Computed values

We ran BEEF-vdW on BaLi4GeSi2 [P4/mmm] and found that its formation energy per atom is -0.21 eV per atom. When AuSbAs [P213] is calculated with GGA-PBEsol, the formation energy per atom is -0.05 eV per atom. We ran GGA-PBEsol on In3AlP2As2 [Cm] and found that its formation energy per atom is -0.25 eV per atom. When LiY2Cu2 intermetallic [P4/mbm] is calculated with r²SCAN, the formation energy per atom is -0.15 eV per atom.